Calculated properties

[r2SCAN+rVV10 on r2SCAN geometries] interstitial Ni in amorphous Hf2Si2O5N2, charge state q = 0, lowest-energy site per supercell, averaged over supercells (remark: not checked against measurements; a learned potential made the glass): solution energy (against bulk Ni) = 1.13 eV, solution energy (against a free Ni atom) = -3.72 eV
[PBE0-D3(BJ) on r2SCAN+rVV10 geometries] Y2Si2O7 with an amorphous structure, one Ne atom, most stable location in one simulation box, center-to-nearest-atom distance in undisturbed glass: 2.5 Å, shortest contact: Ne···O 2.59 Å (remark: not checked against measurements; a learned potential made the glass): solution energy (from the free gas, negative if bound) = 0.14 eV
[optB86b-vdW on r2SCAN geometries] Nb2N [P-31m], Ir_Nb (remark: not checked against measurements): solution energy (against bulk Ir and bulk Nb) = 2.64 eV
[r²SCAN] interstitial Ag atom in porous organosilicate glass (SiCOH) with two methyls per three Si atoms, charge state q = 0, lowest-energy site per supercell, averaged over supercells (remark: not checked against measurements; the glass is a bond-switching model): solution energy (against bulk Ag) = 2.61 eV, solution energy (against a free Ag atom) = -0.26 eV
[r2SCAN+rVV10 on rescaled r2SCAN geometries] V2N [P-31m], O trapped at a vacancy of N, the lowest of the inequivalent N sites, O next to 6 V, including the vacancy's formation, O taken from H2O with release of H2, removed N referred to the pure element (remark: not checked against measurements): solution energy (without zero-point energy) = 1.68 eV, solution energy (with zero-point energy from r2SCAN) = 1.47 eV
[RPBE on r2SCAN geometries] TaSi2 [P6222], Ca on Ta's site, rich limits set by the pure elements or spontaneous vacancies, ignoring other compounds (remark: not checked against measurements): solution energy (Ta-rich, Ca from bulk Ca) = 2.78 eV, solution energy (Si-rich, Ca from bulk Ca) = 1.45 eV
[RPBE on r2SCAN geometries] interstitial Be in amorphous Ni50Ta50, seeded in the largest open-volume sites and relaxed, site-averaged (remark: not checked against measurements; a learned potential made the glass): solution energy (against bulk Be) = -0.12 eV, solution energy at the easiest hop's saddle (against bulk Be) = 1.04 eV
[RPBE on r2SCAN geometries] interstitial Pt in amorphous Hf41Si11N48, seeded in the largest open-volume sites and relaxed, site-averaged (remark: not checked against measurements; a learned potential made the glass): solution energy (against bulk Pt) = -0.76 eV
[PBEsol on rescaled r2SCAN geometries] Pd2Si [P-62m], C trapped at a vacancy of Pd, the lowest of the inequivalent Pd sites, C next to 2 Si and 2 Pd, including the vacancy's formation, C taken from diamond, removed Pd referred to the pure element (remark: not checked against measurements): solution energy (without zero-point energy) = 4.15 eV
[PBEsol on r2SCAN geometries] ZrN [Fm-3m], Ge_N (remark: not checked against measurements): solution energy (against bulk Ge and N2) = 6.05 eV
[r²SCAN] ScAl [Pm-3m], Mo on Sc's site (remark: not checked against measurements): solution energy (against bulk Mo and bulk Sc) = 1.74 eV
[PBEsol on r2SCAN geometries] an extra Pt atom in amorphous Ti38B25N37, relaxed from the largest voids, mean over sites (remark: not checked against measurements; a learned potential made the glass): solution energy (against bulk Pt) = 0.39 eV
[optB86b-vdW on r2SCAN geometries] PtAl2 [Fm-3m], In_Al (remark: not checked against measurements): solution energy (against bulk In and bulk Al) = 0.99 eV
[PBEsol on r2SCAN geometries] CuAl2 [I4/mcm], Bi on Cu's site (remark: not checked against measurements): solution energy (against bulk Bi and bulk Cu) = 3.24 eV
[PBEsol on r2SCAN geometries] MoP [P-6m2], Na_i (remark: not checked against measurements): solution energy (against bulk Na) = 7.70 eV
[r²SCAN] NbN [P-6m2], bound F–vacancy pair, with the vacancy on the Nb site,, F neighboring 2 Nb and 4 N, vacancy creation included, reference states: F2(g) for added F, elemental niobium for removed Nb (remark: not checked against measurements): solution energy (without zero-point energy) = 1.35 eV, solution energy (with zero-point energy) = 1.41 eV